DFT results

| Crystal | Symmetry | Theory | Unit-cell edge length a [angstrom] | Length of lattice vector c [angstrom] | Crystal density [g/cm³] | ⟨dNN⟩ [angstrom] | Average bond length from Si to its 4 closest atoms [angstrom] |
|---|---|---|---|---|---|---|---|
| ZnMg3Si2O8 | P-3m1, No. 164 | DFT (PBEsol) | 5.935 | 4.798 | 3.659 | 1.774 | 1.657 |